{"formula": "tetragonal Al2SbP", "sg": "No. 115", "xc": "SevenNet-0 (machine-learned potential)", "energy of mixing from AlP and AlSb in the F-43m structure [meV/atom]": 68.59}